Calculated properties

[HSE06 on r²SCAN geometries] As1 Ga1 (space group F-43m), screw-oriented perfect dislocation, Burgers vector 1/2⟨110⟩, line along ⟨110⟩, core structure: shuffle set, in the middle of a six-membered ring, dipole array with cores 20 Å apart (remark: not checked against measurements): total dislocation energy per unit length, core plus elastic = 0.837 eV/Å